Simulation summary

With r2SCAN+rVV10, we obtain for a free-standing (001) film of 6 cation layers cut from tetragonal (P42/nmc) HfO2 (indexed on a 3.6 × 3.6 × 5.2 Å cell, with 1 × (O replaced by 2 Cl) on each face per 25 Å² cell) (remark: not checked against measurements; it may have no barrier to the lower form; only metastable; the k-mesh can miss a band edge) a mean ionization potential (IP) of the top and bottom surfaces of 7.88 eV and a χ (mean of both faces) of 4.32 eV.
Calculations on a free-standing (101) film of 8 cation layers cut from polar orthorhombic (Pca21) ZrO2 (polar axis c, with 3 NH3 taken up on each face per 37 Å² cell) with one-shot HSE06 on r2SCAN+rVV10 orbitals and geometries (remark: not checked against measurements; it may have no barrier to the lower form; sensitive to the arrangement of H; only metastable; the k-mesh can miss a band edge) yield an IE of the P⁻ face of 5.17 eV and a depth of the conduction band minimum below the vacuum level of the negative polar face of 1.90 eV.